First-principles data

rhombohedral Nb3TiZr3N8 (space group R-3m, no. 166) by r²SCAN => interband ε2 (0.5 eV) 69, interband ε2 (0.75 eV) 41, interband ε2 (1 eV) 27, interband ε2 (1.25 eV) 16, interband ε2 (1.5 eV) 13, interband ε2 (2 eV) 4.8
trigonal HfAgLiCl6 (space group P-31c, no. 163) by r²SCAN with spin–orbit coupling => r2SCAN gap with the coupling 3.16 eV
scheelite-type NbDyO4 by r²SCAN shifted to the HSE06 gap (remark: 4f levels left out) => onset of direct absorption at 1 per μm 5.64 eV, theoretical onset above band gap 0.18 eV, onset of direct absorption at 10 per μm 5.81 eV, direct absorption at 589 nm 0.00 per μm, efficiency of an ideal solar cell 0.5 μm thick by direct absorption 0.0 %
K2LiRh3F12 (space group R-3m) by r²SCAN => electron mass (in the ab plane) 6.0 m_e
tetragonal ordered Sc3In0.5Al0.5 (space group P4/mmm, no. 123) by r²SCAN => log moment slope with log volume 0.37, hydrostatic bulk modulus 65.6 GPa
tetragonal GaAuCu2S4 (space group I-42m, no. 121) by r²SCAN => bulk modulus 85 GPa
rhombohedral V8NbTi3 (space group R3m, no. 160) by r²SCAN => nearest neighbours (V–V) 2.47 Å, nearest neighbours (Ti–V) 2.92 Å, nearest neighbours (Nb–V) 2.93 Å
rhombohedral Ga3Co4Zr (space group R-3m, no. 166) by r²SCAN => resistivity times mean free path along worst axis 45.5 ×10⁻¹⁶ Ω m²
monoclinic Bi2NbTi8 (space group C2/m, no. 12) by r²SCAN => states at the Fermi level per eV per atom of its element (Ti 3d) 0.50, states at the Fermi level per eV per atom of its element (Nb 4d) 0.32, states at the Fermi level per eV per atom of its element (Bi 6s) 0.009, states at the Fermi level per eV per atom of its element (Bi 6p) 0.046
tetragonal RuFeZr2 (space group P4/mmm, no. 123) by r²SCAN => interband ε2 (0.5 eV) 50, interband ε2 (0.75 eV) 46, interband ε2 (1 eV) 38, interband ε2 (1.25 eV) 30, interband ε2 (1.5 eV) 27, interband ε2 (2 eV) 22
rhombohedral Cu7Y2 (space group R-3m, no. 166) by r²SCAN => unscreened plasma energy of free electrons 3.90 eV, least unscreened plasma energy over polarisations 3.55 eV, lowest plasmon 10.34 eV, plasmonic quality −ε1/ε2 at 633 nm 0.92, sunlight absorbed by an opaque piece 31 %, daylight through a 10 nm film 38 %
orthorhombic LaSrSi2 (space group Amm2, no. 38) by r²SCAN => log moment slope with log volume 2.94, hydrostatic bulk modulus 55.9 GPa